## amorphous mixed oxide of indium, gallium and zinc in the atomic proportions 3:2:1, H atom (neighbours Zn at 1.69 Å (which has 5 O), Ga at 1.77 Å (4 O); nearest O at 2.34 and 2.58 Å) at an O vacancy holding one H (charge -1; as H on metal; the missing O was bonded to 1 In, 2 Ga and 1 Zn; nearest metals Ga at 1.8 Å, In at 1.9 Å, Ga at 2.3 Å, Zn at 2.3 Å and Ga at 3.5 Å)
r2SCAN results
remark: such values missed their lab check, which had only other elements; a learned potential made the glass; metals trap two of the electrons, and in HSE06 such forms are almost never as stable as charge +1
electric quadrupole coupling constant C_Q of the ²H nucleus: 0.065 MHz
quadrupole asymmetry parameter η: 0.17